First-principles data

formula & symmetry & case & theory & remark & result \\
\hline
CaMgBi & - & thin film exposing the (100) face, film thickness ~9 Å, plane indexed on the ordered lattice & DFT (PBEsol) & - & lattice constant a 4.503 Å; lattice constant b 16.31 Å; mean distance to the nearest neighbour 3.128 Å; height between the outermost atoms 7.020 Å \\
Sc2Cu3Ga & R-3m & Si_Ga defect, 1 out of 4 & DFT-LDA & - & density of states within about 0.4 eV of the Fermi level 0.863 states/eV per atom \\
InHBr (110) surface & C2/m & 12.7 Å thick film & TM & doubtful: it includes the strain energy of another functional's geometry & surface energy 0.14 J/m² \\
C15 NbCr2 & - & Hf_Cr defect, x_Hf = 25% & DFT (PBEsol) & - & density of states within about 0.4 eV of the Fermi level 0.805 states/eV per atom \\
Sc5Rh4Sn & P4/mmm & - & N12 & doubtful: it includes the strain energy of another functional's geometry & formation energy -0.88 eV per atom \\
Ti5Ir6Zn & Immm & - & DFT (PBEsol) & - & bulk modulus 245 GPa \\
TiPdZnAl (110) surface & F-43m & 8.7 Å thick film & MS-PBEl & - & density of states within about 0.2 eV of the Fermi level 0.449 states/eV per atom \\
YSc4Pd5 (110) surface & P4/mmm & 9.4 Å thick film & PET-OMAD-S (machine-learned potential) & - & surface energy 1.14 J/m² \\
ZrVMn4 & F-43m & neutral antisite vanadium on the Zr sublattice, supercell of 24 atoms & DFT (PBEsol) & - & density of states within about 0.4 eV of the Fermi level 1.557 states/eV per atom; net spin moment of the cell 0.000 μB; largest spin moment on one atom 0.000 μB \\
TaNb3C2N2 (11-20) surface & P-6m2 & 4.5 Å thick film & hybrid DFT (HSE06) & - & calculated band gap 0.00 eV \\
MnAuCuAl & F-43m & - & DFT (PBEsol) & - & lowest optical phonon at the zone centre (negative if imaginary) 112.9 cm⁻¹ \\
Cs2LiCrI6 & P-3m1 & - & r2SCAN+rVV10 & - & calculated widest gap near the Fermi level 1.285 eV; calculated gap between filled and empty levels 1.285 eV \\
La2Ir4NiGe3 & P-4m2 & In_Ir defect (site 1 of 3), 1 out of 12 & r2SCAN+SOC & - & density of states within about 0.4 eV of the Fermi level 0.671 states/eV per atom \\
MoWTl2O8 & Immm & - & MACE-MPA-0 (machine-learned potential) & - & elastic Debye temperature 332.9 K \\
HfTa2TiSe8 & - & isolated sheet & DFT (PBEsol) & - & density of states within about 0.4 eV of the Fermi level 0.395 states/eV per atom \\
WPtNi & I4mm & (110) surface, 9.6 Å film & DFT-LDA & - & density of states within about 0.2 eV of the Fermi level 0.951 states/eV per atom \\
HfTiTe4 & P2/m & Lu_Hf defect, 1 out of 4 & r2SCAN+rVV10 & - & density of states within about 0.4 eV of the Fermi level 0.280 states/eV per atom \\
TaRh5Ga4 & P4/mmm & In_Ga defect (site 2 of 2), 1 out of 16 & DFT (r2SCAN) & - & lattice constant a 2.939 Å; lattice constant c 16.28 Å; mean distance from the doped site to its 8 nearest neighbours 2.668 Å; change in volume per atom 1.129 % \\
BaPtAl2 & Cmcm & - & DFT (r2SCAN) & - & lattice constant a 4.282 Å; lattice constant b 12.44 Å; lattice constant c 7.350 Å; density 6.554 g/cm³; mean distance to the nearest neighbour 2.728 Å; shortest distance between two atoms 2.546 Å \\
Ni3GeSe4 & Amm2 & - & DFT (r2SCAN) & - & density of states within about 0.4 eV of the Fermi level 0.792 states/eV per atom \\
Sr3Ti2RuO9 & P-3m1 & Rb_Sr defect (site 2 of 2), 1 out of 6 & SCAN+rVV10 & doubtful: it includes the strain energy of another functional's geometry & substitution energy 3.74 eV \\
TaWMoSe6 & Cm & neutral Se vacancy (site 4 of 6), 27-atom cell, from the pure elements & optPBE-vdW & doubtful: it includes the strain energy of another functional's geometry & formation energy 2.86 eV \\
TiPt2S2Se4 & P-3m1 & neutral V_Se defect (site 2 of 2), 36-atom supercell, elemental reference states & rMS-RPBEl & doubtful: it includes the strain energy of another functional's geometry & formation energy 1.43 eV \\
Sc4CoSb & C2/c & - & hybrid DFT (HSE06) & - & calculated band gap 0.00 eV \\
CdHg2Zn2Se5 (100) surface & I-4m2 & 8.3 Å thick film & DFT-LDA & doubtful: it includes the strain energy of another functional's geometry & surface energy 0.38 J/m² \\
Tl2HSBr (100) surface & P21/m & 12.0 Å thick film & DFT-LDA & doubtful: it includes the strain energy of another functional's geometry & surface energy 0.22 J/m² \\
Zr2AuAg (100) surface & I4/mmm & 8.5 Å thick film & DFT (r2SCAN) & - & mean distance to the nearest neighbour 2.911 Å; distance between the film's outermost nuclei 6.467 Å; shortest distance between two atoms 2.898 Å \\
Ba4PoI4 (110) surface & C2/m & 9.2 Å thick film & hybrid DFT (HSE06) & - & calculated smallest direct gap 0.323 eV \\
Ge6TeS5 & Cm & - & DFT (PBEsol) & - & mean distance from S to its 6 nearest neighbours 2.733 Å \\
pyrite-type PdN2 & Pa-3 & - & DFT (r2SCAN) & - & lattice constant a 5.054 Å \\
Hf6Fe5Ni & C2/m & Zn substituting for Fe (site 2 of 3), 1 in 10 & DFT (PBEsol) & - & density of states within about 0.4 eV of the Fermi level 0.734 states/eV per atom; net spin moment of the cell 0.000 μB; largest spin moment on one atom 0.000 μB \\
Zr2Ta2Rh (110) surface & I4/mmm & 9.4 Å thick film & vdW-DF-C09 & - & work function 3.77 eV \\